## ZrP$_2$O$_6$F$_2$, Cl atom occupying a F lattice site in a sheet, substituted fraction x = 1/6
DFT (r2SCAN) results
remark: doubtful
ionization energy: 8.2 eV

## tetragonal CoNi$_2$Zn (P4/mmm, no. 123)
DFT-PBEsol results
remark: without LO-TO splitting
top zone-centre optical mode: 280 cm⁻¹

## rhombohedral Y$_2$GeCl$_2$ (R-3m, no. 166), neutral Cl on the Ge site, 35 atoms/cell
r2SCAN+D3(BJ) results
average outward displacement of the defect's nearest neighbors: 0.142 Å
maximum displacement of a host atom from its unrelaxed position: 0.163 Å

## SnSi2 (P2/m), neutral Si vacancy (site 4 of 4), 24-atom cell
DFT (r2SCAN) results
average outward displacement of the defect's nearest neighbors: -0.419 Å
maximum displacement of a host atom from its unrelaxed position: 1.623 Å

## tetragonal Ta$_8$Ir (I4/mmm, no. 139), neutral vacant Ta site (14-fold site), 27 atoms/cell
DFT (r2SCAN) results
average outward displacement of the defect's nearest neighbors: -0.031 Å
maximum displacement of a host atom from its unrelaxed position: 0.150 Å

## rutile VO$_2$ (110) (P4$_2$/mnm, no. 136), 12.8 Å slab
hybrid DFT (HSE06) results
remark: doubtful
E$_{vac}$ − E$_{CBM}$: 6.4 eV

## In2Ga2Se3Te, neutral Se vacancy (site 2 of 3) in a sheet, 32-atom cell
hybrid DFT (HSE06) results
remark: doubtful
E$_{vac}$ − E$_{CBM}$: 4.4 eV

## triclinic Mo$_3$S$_3$Se$_2$Te (P1, no. 1), neutral vacant Mo site (next to 2 S, 2 Se and 2 Te), relative to the pure elements, supercell of 36 atoms
HSE06+D3(BJ) results
remark: doubtful: it includes the strain energy of another functional's geometry
defect formation enthalpy ΔH$_f$: 6.0 eV